crystal  functional  unscreened plasma frequency [eV]  square root of the mean-square Fermi velocity [×10⁵ m/s]  λ × ρ_0 [×10⁻¹⁶ Ω m²]
NaCl-type ThN  DFT-r2SCAN  6.70  7.54  9.04